Simulation summary

We ran DFT-HSE06 on Si on Hf's site next to a vacancy of O in HfO2 (space group Pca21) (charge -1, spin 1/2, on the O site with 3 Hf at a mean 2.10 Å, about C1 symmetry, nucleus: Hf with 7 O at 2.07 to 2.26 Å, 3.15 Å from the atom with the most spin) (remark: the electron may be partly the host's own; the isotropic part lacks core polarization) and found that its isotropic component of the ¹⁷⁷Hf hyperfine tensor is -2.93 MHz and its dipolar ¹⁷⁷Hf hyperfine coupling constant T (A∥ = a_iso + 2T) is 2.10 MHz.

When the Al-Al pair (Al_{Zr}–Al_{Zr}) in HfZrO₄ (space group Pc, #7) (polar orthorhombic phase, Hf and Zr in alternate (001) planes, charge -1, spin 1/2, about C1 symmetry, nucleus: Hf with 7 O at 2.06 to 2.33 Å, 3.48 Å from the atom with the most spin) is calculated with PBEsol on HSE06 geometries (remark: this charge is never the stable one; the isotropic part lacks core polarization), the isotropic component of the ¹⁷⁷Hf hyperfine tensor is -5.26 MHz and the dipolar ¹⁷⁷Hf hyperfine coupling constant T (A∥ = a_iso + 2T) is 0.34 MHz.